Simulation summary

Mg3AsCl3 (space group Pm) / DFT-r2SCAN / average of the 4 shortest interatomic distances from the Mg site 2.483 Å
strontium zirconium oxide Sr4Zr3O10 (space group I4/mmm), +2% uniaxial strain parallel to [100] / DFT-HSE06 / lattice constant c 29.07 Å / density ρ 5.150 g/cm^3 / average nearest-neighbour interatomic distance 2.206 Å / distance from zirconium to the closest atom in its first coordination shell 2.056 Å / longest Zr–X distance (X = first-shell neighbor) 2.110 Å / average transverse strain -0.384 %
Sc4Te3Se (space group Cmmm), -1.2% uniaxial strain parallel to [100] / DFT-r2SCAN / calculated band gap Eg 0.0 eV
magnesium carbide MgC2 (space group P42/mnm), -0.75% (110) biaxial strain / rSCAN (remark: doubtful) / directionally averaged hole effective mass (harmonic mean) 1.420 m₀